DFT results

CrTi₄S₈ (C2/m, #12); r²SCAN; net moment: 0.00 μB/atom